Calculations on a neutral germanium antisite on the silicon site (site 1 of 6) in SnSi3C2Ge2 (space group P3m1) (48-atom host supercell, chemical potentials taken from the elemental phases) with GGA-PBEsol yield a formation energy E_f of 0.49 eV.
Calculations on a neutral silver monovacancy in Ba4AgZn3 (space group Pmm2) (32-atom host supercell, chemical potentials taken from the elemental phases) with r²SCAN yield a formation energy E_f of 0.93 eV.
With GGA-PBEsol, we obtain for Y2CS(11-20) surface (space group P6_3/mmc) (d_slab = 3.7 Å) a computed bandgap energy of 0.95 eV.
With WC, we obtain for iodine at the selenium position in Zn5SSe4 (space group I-4) (1-in-16 replacement) (remark: doubtful: it includes the strain energy of another functional's geometry) a substitutional energy of 1.73 eV.
Calculations on Al substituting for B in SrInB2O6 (space group R-3) (1 in 8) with PET-OMat-S (machine-learned potential) yield a substitutional energy of -0.06 eV.
Calculations on Sb substituting for P (site 2 of 3) in Al5P3As2 (space group Cm) (1 in 15) with r²SCAN yield a length of lattice vector a of 13.10 Å, a unit cell dimension b of 3.948 Å, a length of lattice vector c of 9.671 Å, an average bond length at the dopant site (4 nearest neighbors) of 2.597 Å and a volume change per atom of 1.457 %.
With r2SCAN+rVV10, we obtain for zirconium at the hafnium position (site 1 of 3) in Hf5RuZn4 (space group P4/mmm) (1-in-20 replacement) a substitutional energy of -0.18 eV.
With HSE, we obtain for the (010) surface of Ga2Ge2O7 (space group P21/c) (4.9 Å film) a CBM depth below vacuum of 4.95 eV.
With r²SCAN, we obtain for a neutral yttrium monovacancy (next to 5 As and 1 Sb) in Y4As3Sb (space group Cmmm) (simulation box of 32 atoms) an electronic density of states near the Fermi level (within about 0.4 eV) of 0.289 states/eV per atom.
With HSE, we obtain for a neutral tellurium antisite on the selenium site (site 2 of 2) in Cu3Ga3Se2Te4 (space group Cc) (24-atom host supercell, chemical potentials taken from the elemental phases) (remark: doubtful: it includes the strain energy of another functional's geometry) a formation energy E_f of 0.42 eV.
With GGA-PBEsol, we obtain for the (001) surface of TiNi2Cu (space group Pmmn) (4.4 Å film) a computed bandgap energy of 0.00 eV.
Calculations on a neutral copper monovacancy in MgTiCu4In2 (space group P4/mmm) (simulation box of 32 atoms) with GGA-PBEsol yield an electronic density of states near the Fermi level (within about 0.4 eV) of 0.380 states/eV per atom.